crystal, case, functional, remark, result
RuCl(CO)(ads) → RuCl(ads) + CO(ads) on Ru(0001), -, optB88-vdW//rev-vdW-DF2, the same calculation in rev-vdW-DF2 missed its lab check, activation energy (Ea) relative to the adsorbed reactant state 0.51 eV
dissociation of adsorbed N2H4 into 2 adsorbed NH2 on Mo(110) at a Cp precoverage of 2.3 nm⁻², surface cell area 1.75 nm², optB88-vdW//rev-vdW-DF2, the same calculation in rev-vdW-DF2 missed its lab check on clean surfaces' barriers, activation energy (Ea) relative to the adsorbed reactant state 0.17 eV; reverse Ea relative to isolated adsorbed products 3.09 eV
the reaction Rh(acac)(cod)* → Rh(cod)* + acac* on Rh(111) precovered with 0.6 acac per nm², "1.57 nm² cell, acac: acetylacetonate, cod: 1,5-cyclooctadiene", optB88-vdW//rev-vdW-DF2, the same calculation in rev-vdW-DF2 missed its lab check on clean surfaces' barriers; DFT didn't follow the whole path, activation energy (Ea) relative to the adsorbed reactant state 0.34 eV; ETS relative to the gas-phase reactant -2.41 eV
elementary step SiF2I2* + * → SiF2I* + I* on C54-TiSi2(111) with Si termination, -, RPBE//rev-vdW-DF2, "the reactant is unbound in this method, so this means little", activation energy (Ea) relative to the adsorbed reactant state 0.37 eV
the reaction P2* → 2 P* on Ir(211), -, r2SCAN+rVV10//rev-vdW-DF2, the same calculation in rev-vdW-DF2 missed its lab check; a pose with a barely broken bond is lower, activation energy (Ea) relative to the adsorbed reactant state 0.06 eV
elementary step Al(CH3CH(CH2)CH3)3Cl* → Al(CH3CH(CH2)CH3)3* + Cl* over the Al-terminated (110) surface of γ-TiAl, -, r2SCAN+rVV10//rev-vdW-DF2, the same calculation in rev-vdW-DF2 missed its lab check; the slab's lower magnetic state isn't used, activation energy (Ea) relative to the adsorbed reactant state 0.80 eV
CH3NH2* → CH2NH2* + H* on the Si-terminated CoSi2(111) surface, -, RPBE//rev-vdW-DF2, -, activation energy (Ea) relative to the adsorbed reactant state 1.62 eV; ETS relative to the gas-phase reactant 1.04 eV
"decomposition NH3* → NH2* + H* over Ni-terminated δ-Ni2Si(100), indexed with b < a < c", -, r2SCAN+rVV10//rev-vdW-DF2, the same calculation in rev-vdW-DF2 missed its lab check, activation energy (Ea) relative to the adsorbed reactant state 1.52 eV; ETS relative to the gas-phase reactant 0.15 eV
bromine transfer from adsorbed SiBr2Cl2 to the Si-terminated (10-11) surface of hexagonal MoSi2 to form adsorbed SiBrCl2, -, r2SCAN+rVV10//rev-vdW-DF2, the same calculation in rev-vdW-DF2 missed its lab check; the surface itself rearranges, activation energy (Ea) relative to the adsorbed reactant state 0.74 eV; ETS relative to the gas-phase reactant 0.23 eV
the reaction CH3C(CH)NCCHN* → CH3C(C)NCCHN* + H* on Al/Co-terminated CoAl(110), -, r2SCAN+rVV10//rev-vdW-DF2, the same calculation in rev-vdW-DF2 missed its lab check; the energy of spin polarization is rev-vdW-DF2's; the slab's lower magnetic state isn't used, activation energy (Ea) relative to the adsorbed reactant state 0.45 eV